{"formula": "O4 U1 Y1", "sg": "Fddd", "xc": "DFT-PBE", "maximum local magnetic moment [μB]": 0.87, "magnetic polarization J [T]": 0.15, "energy advantage of parallel spin alignment over the best alternative arrangement [meV per magnetic atom]": 8}
{"formula": "F5 Mn2 Tl1", "sg": "Cmmm", "xc": "r2SCAN+U", "maximum local magnetic moment [μB]": 4.21, "magnetic polarization J [T]": 0.00, "energy advantage of parallel spin alignment over the best alternative arrangement [meV per magnetic atom]": -20}